Calculated properties

When the gas-phase dissociative electron attachment e⁻ + AcOnBu → CH3CH2CH2CHOC(O)CH3⁻ + H (parent molecule: butyl acetate) is calculated with ωB97M-V//ωB97X-D3(BJ) (remark: not checked against measurements), the minimum energy thermochemically required for the reaction at 0 K is 3.57 eV.
When the gas-phase reaction e + CO(OH)2 → HOCO2 + H⁺ + 2e (parent molecule: carbonic acid) is calculated with B2GP-PLYP-D3(BJ)//ωB97X-D3(BJ) (remark: this method's mean absolute error is over its lab check's limit), the minimum energy thermochemically required for the reaction at 0 K is 18.30 eV.
When the gas-phase ion-pair formation e⁻ + Pt(PMe3) → Pt⁻ + PMe3⁺ + e⁻ is calculated with B2GP-PLYP-D3(BJ)//ωB97X-D3(BJ) (remark: not checked against measurements; includes a large, rough spin-orbit shift), the minimum energy thermochemically required for the reaction at 0 K is 9.19 eV.
When the gas-phase dissociative electron attachment e⁻ + ScBr2(NH2) → ScBr(NH2)⁻ + Br is calculated with PBE0-D3(BJ)//ωB97X-D3(BJ) (remark: not checked against measurements), the minimum energy thermochemically required for the reaction at 0 K is 3.74 eV.
When the gas-phase dissociative electron attachment e⁻ + tBuI → tBu + I⁻ (parent molecule: tert-butyl iodide) is calculated with CCSD(T)//ωB97X-D3(BJ) (remark: not checked against measurements), the minimum energy thermochemically required for the reaction at 0 K is -0.64 eV.
We ran r²SCAN-D4//ωB97X-D3(BJ) on the gas-phase dissociative ionization e⁻ + mmp → CH3OCH2C(O)CH3⁺ + CH3 + 2 e⁻ (parent molecule: 1-methoxy-2-methyl-2-propoxyl radical) (remark: not checked against measurements) and found that its minimum energy thermochemically required for the reaction at 0 K is 8.79 eV.
We ran B2GP-PLYP-D3(BJ)//ωB97X-D3(BJ) on the gas-phase dissociative ionization e⁻ + SiMe2(NHMe) → SiMe(NHMe) + CH3⁺ + 2 e⁻ (remark: not checked against measurements) and found that its minimum energy thermochemically required for the reaction at 0 K is 11.76 eV.
We ran ωB97M-V//ωB97X-D3(BJ) on dissociative electron attachment to gas-phase IrF2(NH2) yielding F⁻ and IrF(NH2) (remark: not checked against measurements; a ground state's spin is unsure) and found that its minimum energy thermochemically required for the reaction at 0 K is 0.42 eV.
When the gas-phase dissociative electron attachment e⁻ + IrH(PF3)2 → Ir(PF3)2⁻ + H is calculated with ωB97M-V//ωB97X-D3(BJ) (remark: not checked against measurements), the minimum energy thermochemically required for the reaction at 0 K is 0.58 eV.
When the gas-phase dissociative electron attachment e⁻ + Ti(OMe)3(SMe) → Ti(OMe)2(SMe)⁻ + OCH3 is calculated with ωB97M-V//ωB97X-D3(BJ) (remark: not checked against measurements), the minimum energy thermochemically required for the reaction at 0 K is 3.35 eV.
When dissociative electron attachment to gas-phase CuCl2 yielding Cl⁻ and CuCl is calculated with ωB97M-V//ωB97X-D3(BJ) (remark: not checked against measurements; the double hybrid and the other functionals disagree), the minimum energy thermochemically required for the reaction at 0 K is -1.05 eV.
We ran r²SCAN-D4//ωB97X-D3(BJ) on Br atom elimination from TeO2Br2 upon gas-phase electron capture to leave the TeO2Br⁻ anion (remark: not checked against measurements) and found that its minimum energy thermochemically required for the reaction at 0 K is -2.55 eV.
When the gas-phase dissociative ionization e⁻ + SiH2(OMe) → SiH2 + OCH3⁺ (rearranged) + 2 e⁻ is calculated with B2GP-PLYP-D3(BJ)//ωB97X-D3(BJ) (remark: not checked against measurements), the minimum energy thermochemically required for the reaction at 0 K is 10.98 eV.
We ran CCSD(T)//ωB97X-D3(BJ) on the process e⁻ + Si(NH2) → Si⁻ + NH2 (DEA, gas phase) (remark: not checked against measurements) and found that its minimum energy thermochemically required for the reaction at 0 K is 2.94 eV.
We ran ωB97M-V//ωB97X-D3(BJ) on the gas-phase dissociative electron attachment e⁻ + guan → (CH3)2NCNCH(CH3)2 + NiPr⁻ (parent molecule: the neutral radical of the N,N'-diisopropyl-2-dimethylamidoguanidinato ligand) (remark: not checked against measurements) and found that its minimum energy thermochemically required for the reaction at 0 K is 3.06 eV.
We ran PBE0-D3(BJ)//ωB97X-D3(BJ) on gas-phase dissociative attachment (e + SbCl2(NCO) → NCO + SbCl2⁻) (remark: not checked against measurements; a ground state's spin is unsure) and found that its minimum energy thermochemically required for the reaction at 0 K is 1.53 eV.
We ran B2GP-PLYP-D3(BJ)//ωB97X-D3(BJ) on the gas-phase dissociative electron attachment e⁻ + Mg(SMe)2 → Mg(SMe)⁻ + SMe (remark: not checked against measurements) and found that its minimum energy thermochemically required for the reaction at 0 K is 1.83 eV.
We ran PBE0-D3(BJ)//ωB97X-D3(BJ) on dissociative electron attachment to gas-phase IrH2F2 yielding F⁻ and IrH2F (remark: not checked against measurements) and found that its minimum energy thermochemically required for the reaction at 0 K is 0.92 eV.
When dissociative ionization of gas-phase AlCl3(CO) by electron impact to give AlCl2(CO)⁺ + Cl + 2e⁻ is calculated with CCSD(T)//ωB97X-D3(BJ) (remark: not checked against measurements), the minimum energy thermochemically required for the reaction at 0 K is 12.09 eV.
When the gas-phase dissociative electron attachment e⁻ + CoMe(CO)4 → Co(CO)4⁻ + CH3 is calculated with B2GP-PLYP-D3(BJ)//ωB97X-D3(BJ) (remark: not checked against measurements; the double hybrid and the other functionals disagree), the minimum energy thermochemically required for the reaction at 0 K is -3.43 eV.
When the gas-phase ion-pair formation e⁻ + Si(OH)2(OEt) → Si(OH)2⁺ + OEt⁻ + e⁻ is calculated with r²SCAN-D4//ωB97X-D3(BJ) (remark: not checked against measurements), the minimum energy thermochemically required for the reaction at 0 K is 10.20 eV.
We ran ωB97M-V//ωB97X-D3(BJ) on the gas-phase dissociative ionization e⁻ + Rh(iPr-amd)(CO) → Rh(iPr-amd)⁺ + CO + 2 e⁻ (iPr-amd: N,N'-diisopropylacetamidinato) (remark: not checked against measurements) and found that its minimum energy thermochemically required for the reaction at 0 K is 8.27 eV.
We ran r²SCAN-D4//ωB97X-D3(BJ) on the gas-phase dissociative electron attachment e⁻ + AsF2Cl → AsFCl⁻ + F (remark: not checked against measurements) and found that its minimum energy thermochemically required for the reaction at 0 K is 3.40 eV.
When gas-phase dissociative attachment (e + Ru(OH)4 → OH + Ru(OH)3⁻) is calculated with CCSD(T)//ωB97X-D3(BJ) (remark: not checked against measurements; a ground state's spin is unsure), the minimum energy thermochemically required for the reaction at 0 K is 1.38 eV.
We ran PBE0-D3(BJ)//ωB97X-D3(BJ) on the gas-phase dissociative electron attachment e⁻ + Si(OH)3(OEt) → Si(OH)3⁻ + OEt (remark: not checked against measurements; a structure keeps a stray imaginary mode) and found that its minimum energy thermochemically required for the reaction at 0 K is 3.78 eV.
When the gas-phase ion-pair formation e⁻ + AlMe2(SMe) → AlMe(SMe)⁺ + CH3⁻ + e⁻ is calculated with ωB97M-V//ωB97X-D3(BJ) (remark: not checked against measurements), the minimum energy thermochemically required for the reaction at 0 K is 9.91 eV.
When the gas-phase dissociative ionization e⁻ + HNEtMe → C2H5⁺ + NHMe + 2 e⁻ (parent molecule: ethylmethylamine) is calculated with PBE0-D3(BJ)//ωB97X-D3(BJ), the minimum energy thermochemically required for the reaction at 0 K is 11.47 eV.
When the gas-phase ion-pair formation e⁻ + GeH3(OtBu) → GeH2(OtBu)⁺ + H⁻ + e⁻ is calculated with PBE0-D3(BJ)//ωB97X-D3(BJ) (remark: not checked against measurements), the minimum energy thermochemically required for the reaction at 0 K is 9.75 eV.
When dissociative electron attachment to gas-phase CF2I yielding I⁻ and CF2 is calculated with r²SCAN-D4//ωB97X-D3(BJ) (remark: not checked against measurements), the minimum energy thermochemically required for the reaction at 0 K is -1.83 eV.
When the electron-impact fragmentation of Mo(C6H6)(CO) gas into the anion Mo(C6H6)⁻ and the cation CO⁺ is calculated with r²SCAN-D4//ωB97X-D3(BJ) (remark: not checked against measurements), the minimum energy thermochemically required for the reaction at 0 K is 15.67 eV.
When the gas-phase dissociative electron attachment e⁻ + Hnacnac → CH3NHCCHC(CH3)NCH3 + CH3⁻ (parent molecule: N,N'-dimethyl-2,4-pentanediimine (enamine)) is calculated with r²SCAN-D4//ωB97X-D3(BJ) (remark: not checked against measurements), the minimum energy thermochemically required for the reaction at 0 K is 4.10 eV.
We ran PBE0-D3(BJ)//ωB97X-D3(BJ) on the gas-phase dissociative ionization e⁻ + SiFClBrI → SiFBrI⁺ + Cl + 2 e⁻ (remark: not checked against measurements) and found that its minimum energy thermochemically required for the reaction at 0 K is 12.31 eV.